HfN in Fm-3m, randomly placed O atoms on N sites, 2.9 per 100 lattice sites, or 6% of the N sites; DFT (PBEsol); typical O–O nearest-neighbor distance 4.79 Å; typical separation of O from its nearest N neighbour 3.14 Å; typical separation of O from its nearest Hf neighbour 2.30 Å; typical N–N nearest-neighbor distance 3.16 Å; typical separation of N from its nearest Hf neighbour 2.23 Å; typical Hf–Hf nearest-neighbor distance 3.12 Å
Ni2Si (dinickel silicide) in Pnma, O atoms randomly occupying interstitial sites, c = 12.0/100 per lattice site; DFT (PBEsol) (remark: a cell changed shape, which a film might not allow; not fully relaxed); typical O–O nearest-neighbor distance 3.36 Å; typical separation of O from its nearest Si neighbour 1.75 Å; typical separation of O from its nearest Ni neighbour 2.01 Å; typical Si–Si nearest-neighbor distance 3.11 Å; typical separation of Si from its nearest Ni neighbour 2.24 Å; typical Ni–Ni nearest-neighbor distance 2.47 Å